Calculated properties

With HSE06 on r2SCAN+rVV10 geometries, we obtain for monoclinic P21/c HfO$_{2}$ co-doped with Y (3.12%) and V (3.12%) on the cation sublattice (relaxed lattice parameters and positions (zero stress), one Hf$_{30}$YVO$_{64}$ SQS, no configurational averaging) (remark: not checked against measurements) a ΔE$_{HOMO}$ relative to the polar Pca2_1 phase, aligned at the anions of 0.01 eV and a ΔE$_{CBM}$ vs polar Pca21 phase (anion alignment) of -0.14 eV.
Calculations on P42/nmc-phase HfO$_{2}$ containing Y on 12.5% of cation sites and compensating vacancies on 3.12% of O sites, with the dopants grouped on neighbouring sites (no external stress, supercell composition Hf$_{28}$Y$_{4}$O$_{62}$) with HSE06 on r2SCAN+rVV10 geometries (remark: not checked against measurements) yield a ΔE$_{HOMO}$ relative to the polar Pca2_1 phase, aligned at the anions of 0.03 eV and a ΔE$_{CBM}$ vs polar Pca21 phase (anion alignment) of 0.39 eV.
Calculations on monoclinic P21/c HfO$_{2}$ co-doped with Mg (3.12%) and Mo (3.12%) on the cation sublattice (relaxed lattice parameters and positions (zero stress), one Hf$_{30}$MgMoO$_{64}$ SQS, no configurational averaging) with HSE06 on r2SCAN+rVV10 geometries (remark: not checked against measurements) yield a ΔE$_{HOMO}$ relative to the polar Pca2_1 phase, aligned at the anions of 0.01 eV and a ΔE$_{CBM}$ vs polar Pca21 phase (anion alignment) of -0.10 eV.
With HSE06 on r2SCAN+rVV10 geometries, we obtain for oxygen-deficient antipolar Pbca ZrO$_{2}$ with cation fractions of 6.25% La and 6.25% Sc compensated by vacancies at 3.12% of the oxygen positions (relaxed lattice parameters and positions (zero stress), one Zr$_{28}$La$_{2}$Sc$_{2}$O$_{62}$ SQS, no configurational averaging) (remark: not checked against measurements; a more distorted form of the stress-free polar phase is lower) a ΔE$_{HOMO}$ relative to the polar Pca2_1 phase, aligned at the anions of -0.10 eV and a ΔE$_{CBM}$ vs polar Pca21 phase (anion alignment) of -0.04 eV.
With HSE06 on r2SCAN+rVV10 geometries, we obtain for tetragonal (P42/nmc) Hf0.5Zr0.5O2 with La on 6.25% of the cation sites and P on 6.25% of the cation sites (stress-free, one quasi-random Hf14Zr14La2P2O64 cell) (remark: not checked against measurements; the polar phase is strongly distorted; a more distorted form of the stress-free polar phase is lower; the tetragonal cell is distorted, and is tetragonal only on average) a ΔE$_{HOMO}$ relative to the polar Pca2_1 phase, aligned at the anions of -0.14 eV and a ΔE$_{CBM}$ vs polar Pca21 phase (anion alignment) of 0.24 eV.
With HSE06 on r2SCAN+rVV10 geometries, we obtain for O-deficient, C-doped tetragonal HfO$_{2}$ (P42/nmc) with 3.12% C on anion sites and 3.12% compensating vacancies on O sites (no external stress, supercell composition Hf$_{32}$C$_{2}$O$_{60}$) (remark: not checked against measurements; the tetragonal cell is distorted, and is tetragonal only on average) a ΔE$_{HOMO}$ relative to the polar Pca2_1 phase, aligned at the anions of -1.69 eV and a ΔE$_{CBM}$ vs polar Pca21 phase (anion alignment) of 0.26 eV.
With HSE06 on r2SCAN+rVV10 geometries, we obtain for the nonpolar orthorhombic Pbcn polymorph of HfO$_{2}$ in which Al occupies 3.12% and Y occupies 3.12% of the metal sites while vacancies on 1.56% of the O sites maintain electroneutrality (relaxed lattice parameters and positions (zero stress), one Hf$_{30}$AlYO$_{63}$ SQS, no configurational averaging) (remark: not checked against measurements) a ΔE$_{HOMO}$ relative to the polar Pca2_1 phase, aligned at the anions of -0.32 eV and a ΔE$_{CBM}$ vs polar Pca21 phase (anion alignment) of 0.03 eV.
With HSE06 on r2SCAN+rVV10 geometries, we obtain for Na:ZrO$_{2}$ in the antipolar Pbca phase, 6.25 cation% Na, with compensating V_O on 4.69% of O sites (relaxed lattice parameters and positions (zero stress), one Zr$_{30}$Na$_{2}$O$_{61}$ SQS, no configurational averaging) (remark: not checked against measurements) a ΔE$_{HOMO}$ relative to the polar Pca2_1 phase, aligned at the anions of -0.12 eV and a ΔE$_{CBM}$ vs polar Pca21 phase (anion alignment) of 0.01 eV.
Calculations on monoclinic (P21/c) ZrO2 with Ho on 12.5% of the cation sites and compensating vacancies on 3.12% of the O sites (stress-free, one quasi-random Zr28Ho4O62 cell) with HSE06 on r2SCAN+rVV10 geometries (remark: not checked against measurements; a more distorted form of the stress-free polar phase is lower; 4f levels left out) yield a ΔE$_{HOMO}$ relative to the polar Pca2_1 phase, aligned at the anions of -0.05 eV and a ΔE$_{CBM}$ vs polar Pca21 phase (anion alignment) of 0.05 eV.
With HSE06 on r2SCAN+rVV10 geometries, we obtain for Mg,W:Hf$_{0.5}$Zr$_{0.5}$O$_{2}$, orthorhombic Pbcn, 3.12% Mg + 3.12% W on cation sites (relaxed lattice parameters and positions (zero stress), one Hf$_{15}$Zr$_{15}$MgWO$_{64}$ SQS, no configurational averaging) (remark: not checked against measurements) a ΔE$_{HOMO}$ relative to the polar Pca2_1 phase, aligned at the anions of -0.35 eV and a ΔE$_{CBM}$ vs polar Pca21 phase (anion alignment) of 0.23 eV.
Calculations on Y,V:HfO$_{2}$, orthorhombic Pbcn, 6.25% Y + 6.25% V on cation sites (relaxed lattice parameters and positions (zero stress), one Hf$_{28}$Y$_{2}$V$_{2}$O$_{64}$ SQS, no configurational averaging) with HSE06 on r2SCAN+rVV10 geometries (remark: not checked against measurements) yield a ΔE$_{HOMO}$ relative to the polar Pca2_1 phase, aligned at the anions of -0.31 eV and a ΔE$_{CBM}$ vs polar Pca21 phase (anion alignment) of 0.25 eV.
Calculations on non-polar orthorhombic (Pbcn) Hf0.5Zr0.5O2 with Ca on 3.12% of the cation sites and Ta on 6.25% of the cation sites (stress-free, one quasi-random Zr15Hf14Ta2CaO64 cell) with HSE06 on r2SCAN+rVV10 geometries (remark: not checked against measurements) yield a ΔE$_{HOMO}$ relative to the polar Pca2_1 phase, aligned at the anions of -0.32 eV and a ΔE$_{CBM}$ vs polar Pca21 phase (anion alignment) of 0.23 eV.
With HSE06 on r2SCAN+rVV10 geometries, we obtain for Ga-doped m-Hf$_{0.25}$Zr$_{0.75}$O$_{2}$ (P21/c), 6.25 cat% Ga, with 1.56% compensating O vacancies (relaxed lattice parameters and positions (zero stress), one Zr$_{23}$Hf$_{7}$Ga$_{2}$O$_{63}$ SQS, no configurational averaging) (remark: not checked against measurements) a ΔE$_{HOMO}$ relative to the polar Pca2_1 phase, aligned at the anions of 0.02 eV and a ΔE$_{CBM}$ vs polar Pca21 phase (anion alignment) of 0.14 eV.
Calculations on Ge-doped antipolar orthorhombic Pbca Hf$_{0.75}$Zr$_{0.25}$O$_{2}$ with 6.25% of the cation sites occupied by Ge (relaxed lattice parameters and positions (zero stress), one Hf$_{23}$Zr$_{7}$Ge$_{2}$O$_{64}$ SQS, no configurational averaging) with HSE06 on r2SCAN+rVV10 geometries (remark: not checked against measurements) yield a ΔE$_{HOMO}$ relative to the polar Pca2_1 phase, aligned at the anions of 0.12 eV and a ΔE$_{CBM}$ vs polar Pca21 phase (anion alignment) of -0.30 eV.